{"formula": "bare Mo(110) vs. a-SiO2 (4.1 OH/nm²)", "case": "initial uptake of tricarbonyl(trimethylenemethane)ruthenium after the inhibitor 3-hexyne (100 Pa; a layer with a one-molecule gap in each cell wherever it stays), P_prec = 10 Pa", "xc": "transition-state theory on r2SCAN+rVV10 (no better than guessing on published processes)", "remark": "this method missed its lab check on sticking probabilities; first steps on ideal surfaces, not a film's selectivity; one patch of a glass that a learned potential made; the reference surface relaxed to a lower form; the slab has a lower form; this approach missed its lab check on selectivity; uptake on Mo(110) is rough", "log10 of the ratio of the uptake rate on Mo(110) to that on SiO2 at 150 °C": 7.6}